Computed values

1. gupeiite (Fe3Si), (110) surface plane: r²SCAN vacuum work function 4.73 eV
2. rhombohedral As(0001) grown on hexagonal WS2(0001), coincidence cell 2: r2SCAN+rVV10 shortest nearest-neighbour distance across the interface 3.36 Å, interface dipole (ID) 0.112 eV
3. orthorhombic InGaN2(110) [wurtzite (10-10)] grown on orthorhombic BaSiO3(001): r2SCAN+rVV10 work of separation (WoS) 1.40 J/m², shortest nearest-neighbour distance across the interface 1.97 Å, interface dipole (ID) 1.78 eV
4. 1L-Mo0.25W0.75Se2/1L-PtTeS: r2SCAN+rVV10 (remark: unreliable, as it has next to no gap) interlayer binding energy 16.5 meV/Å^2, interfacial distance 3.35 Å, interfacial dipole shift -0.248 eV
5. Pm-3m MgAg(100) on Fm-3m CaO(100): r2SCAN+rVV10 shortest nearest-neighbour distance across the interface 2.13 Å, interface dipole (ID) 3.04 eV
6. rhombohedral Bi2Se3(0001) grown on monoclinic Te2O5(001): r2SCAN+rVV10 work of separation (WoS) 0.222 J/m², shortest nearest-neighbour distance across the interface 3.01 Å, interface dipole (ID) -0.155 eV
7. film of rhombohedral Sb2Te3(0001) on rhombohedral B(10-11): r2SCAN+rVV10 with HSE06 band edges E_v(Sb2Te3) - E_v(B) -0.221 eV, E_c(Sb2Te3) - E_c(B) -2.06 eV
8. delafossite PtCoO2(0001) grown on cubic CaS(100): r2SCAN+rVV10 (remark: this method failed a lab check: work of separation) work of separation (WoS) 2.16 J/m²
9. MoS2 on ZrS2: r2SCAN+rVV10 interlayer binding energy 15.6 meV/Å^2, interfacial distance 3.32 Å, interfacial dipole shift -0.0259 eV
10. C2/m CuNbO3(021) on P4/nmm BaHCl(101): r2SCAN+rVV10 work of separation (WoS) 1.19 J/m², shortest nearest-neighbour distance across the interface 1.49 Å, interface dipole (ID) 0.615 eV
11. hexagonal WN(10-10)/cubic SiC2N4(100): r2SCAN+rVV10 with HSE06 band edges (remark: this method failed a lab check: a barrier's change between two metals on one substrate) Schottky barrier height for electrons 3.21 eV, Schottky barrier height for holes 2.35 eV
12. tetragonal BaNb4O6(001) grown on cubic NbO(100): r2SCAN+rVV10 work of separation (WoS) 4.04 J/m², shortest nearest-neighbour distance across the interface 2.10 Å, contact potential V_c -0.156 eV
13. orthorhombic Pd2B(110) grown on trigonal CaZn2As2(0001): r2SCAN+rVV10 (remark: this method failed a lab check: work of separation) work of separation (WoS) 1.72 J/m²
14. orthorhombic Sb2S3(100) grown on cubic CdTe(110): r2SCAN+rVV10 work of separation (WoS) 0.206 J/m², shortest nearest-neighbour distance across the interface 2.87 Å, interface dipole (ID) -0.109 eV
15. cubic Fe(100) grown on cubic ZnSe(100), coincidence cell 2: r2SCAN+rVV10 (remark: this method failed a lab check: work of separation) work of separation (WoS) 1.88 J/m²
16. Pnma CaMnO3(010) on I4/mmm Ba4As2O(001): r2SCAN+rVV10 work of separation (WoS) 1.56 J/m², shortest nearest-neighbour distance across the interface 2.47 Å, interface dipole (ID) 2.75 eV